We ran B3LYP-D4/C-PCM on transition state 4 for H₃PO₄-mediated Zr-O bond scission in Zr(OH)₃-OZr(OH)₃, a cluster model of ZrO₂, in aqueous solution (2 further explicit waters, etchant at 1 mol/L, a path on which the metal first binds the new group; at this point: Zr-O breaks) and found that its zirconium–oxygen separation along the bond to the leaving group is 3.257 Å and its modulus of the imaginary frequency ωi is 75 cm-1. We ran B3LYP-D4/C-PCM on the second intermediate in the aqueous cleavage of the Zr-O bond of the ZrO₂ model cluster Zr(OH)F₂-OZr(OH)₃ by HF in the presence of H₃O⁺ (3 further explicit waters, etchant at 1 mol/L, its parts already together, a path on which the metal first binds the new group; at this point: with the bond whole and a new group other than water on the metal) and found that its zirconium–oxygen separation along the bond to the leaving group is 2.138 Å.